DFT results

* RhAl [Pm-3m], Ni on Rh's site: r²SCAN + defect scattering theory (remark: not checked against measurements) residual resistivity per atomic percent in the dilute limit 4.95 μΩ cm per at.%
* orthorhombic RhSi (rhodium silicide) [Pnma], interstitial N: r²SCAN + defect scattering theory (remark: not checked against measurements; only the initial slope, as a whole at.% may add far less) Tr(Δρ_0)/(3c) (c → 0) 303 μΩ cm per at.%, dρ_0,a/dc (c → 0) 650 μΩ cm per at.%, residual resistivity increase per at.% of defects along [010], dilute limit 60.0 μΩ cm per at.%, Δρ_0,c per at.% in the dilute limit 199 μΩ cm per at.%
* orthorhombic ZrSi₂ (zirconium silicide) [Cmcm], nickel displaced off-center from the zirconium lattice site: RPBE + defect scattering theory (remark: not checked against measurements) Tr(Δρ_0)/(3c) (c → 0) 54.6 μΩ cm per at.%
* Cu [Fm-3m], Zr on Cu's site: RPBE + defect scattering theory residual resistivity per atomic percent in the dilute limit 12.2 μΩ cm per at.%